Calculated properties

Crystal	Symmetry	Functional	Formation energy per atom [eV atom⁻¹]
Cr5 Mo1 Rh6	P2/m	DFT-r2SCAN	-0.14